* amorphous InGaZnO4 of low density (5.24 g/cm³), Zn atom (bonded to 4 O at 1.89 to 2.01 Å), defect-free, quenched sample 8: r2SCAN with semicore states (remark: such values missed their lab check; a learned potential made the glass) ⁶⁷Zn NQCC (C_Q) 22.4 MHz